{"formula": "MgScNi(1 1 0) surface", "sg": "P4/mmm, #123", "case": "6.7 Å film", "xc": "GGA-PBEsol", "E_vac − EF [eV]": 3.67}
{"formula": "GeP", "sg": "R3m, #160", "case": "atomically thin sheet, 4 layers", "xc": "rVV10", "remark": "doubtful", "E_vac − EF [eV]": 4.90}
{"formula": "Li₂CdSb", "case": "slab model of the (110) surface, about 7 Å thick, with Zn for the outermost Cd", "xc": "r²SCAN", "E_vac − EF [eV]": 3.88}
{"formula": "ordered W₀.₅Mo₀.₅Ge", "case": "slab model of the (11-20) surface, about 10 Å thick", "xc": "DFT-LDA", "E_vac − EF [eV]": 4.49}
{"formula": "AlB2", "case": "(10-11) film, about 10 Å thick, with Mn for the outermost Al", "xc": "HSE", "E_vac − EF [eV]": 4.32}
{"formula": "Sc6MnAs2", "case": "(10-10) film, about 12 Å thick (on the ordered crystal's own axes), with Ti for the outermost Sc", "xc": "HSE03", "remark": "doubtful", "E_vac − EF [eV]": 3.42}
{"formula": "LaIrAl₂(1 1 0) surface", "sg": "Cmcm, #63", "case": "7.8 Å film", "xc": "EV93", "E_vac − EF [eV]": 3.81}
{"formula": "MnFe₇(1 0 0) surface", "sg": "I4/mmm, #139", "case": "3.9 Å film", "xc": "vdW-DF2", "remark": "doubtful", "E_vac − EF [eV]": 4.62}
{"formula": "CaPd2NiGa4", "sg": "R-3m", "case": "(10-10) surface, 3.6 Å film", "xc": "HSE", "E_vac − EF [eV]": 4.03}
{"formula": "In5Ge", "case": "(010) film, about 8 Å thick, with Ga for the outermost In", "xc": "SG4", "E_vac − EF [eV]": 4.07}
{"formula": "Ir₂Rh(0001) surface", "sg": "P-3m1, #164", "case": "13.2 Å film", "xc": "TM", "E_vac − EF [eV]": 5.52}
{"formula": "SrRuSb₂(1 0 0) surface", "sg": "P4/nmm, #129", "case": "6.5 Å film", "xc": "GGA-PBEsol", "E_vac − EF [eV]": 3.48}
{"formula": "Eu₅Pd₂(0 0 1) surface", "sg": "C2/c, #15", "case": "7.6 Å film", "xc": "r²SCAN", "E_vac − EF [eV]": 2.77}
{"formula": "In₂S₃", "case": "Br incorporated on the S sublattice (Br_S) (site 3 of 3) in a sheet, 1 in 12", "xc": "r²SCAN", "remark": "doubtful", "E_vac − EF [eV]": 4.25}
{"formula": "RuNi₄(0 1 0) surface", "sg": "Immm, #71", "case": "5.3 Å film", "xc": "BEEF-vdW", "remark": "doubtful", "E_vac − EF [eV]": 5.12}
{"formula": "NbBSe", "sg": "R-3m, #166", "case": "atomically thin sheet, 1 layer", "xc": "r2SCAN+D3(BJ)", "remark": "doubtful", "E_vac − EF [eV]": 5.07}
{"formula": "Sc₅As₄Se(1 1 0) surface", "sg": "I4/m, #87", "case": "18.1 Å film", "xc": "DFT-LDA", "E_vac − EF [eV]": 4.03}
{"formula": "SrMgAg5", "case": "(100) film, about 7 Å thick, with Li for the outermost Ag", "xc": "GGA-PBEsol", "E_vac − EF [eV]": 2.88}
{"formula": "NiCuAl₂(1 1 0) surface", "sg": "Fm-3m, #225", "case": "6.2 Å film", "xc": "vdW-DF2", "remark": "doubtful", "E_vac − EF [eV]": 4.90}
{"formula": "Ga₈Sn(1 0 1) surface", "sg": "I4/mmm, #139", "case": "8.0 Å film", "xc": "HSE", "E_vac − EF [eV]": 4.22}
{"formula": "VMnFeGa(1 1 0) surface", "sg": "F-43m, #216", "case": "8.0 Å film", "xc": "r2SCAN+rVV10", "remark": "doubtful", "E_vac − EF [eV]": 4.57}
{"formula": "Pt₃Ag₂", "case": "slab model of the (0001) surface, about 12 Å thick", "xc": "HSE12s", "remark": "doubtful", "E_vac − EF [eV]": 5.84}
{"formula": "MgGa5", "sg": "C2/m", "case": "(110) surface, 3.7 Å film", "xc": "HSE", "remark": "doubtful", "E_vac − EF [eV]": 4.33}
{"formula": "PtSeTe(0 1 0) surface", "sg": "C2/m, #12", "case": "6.0 Å film", "xc": "GGA-PBEsol", "E_vac − EF [eV]": 5.19}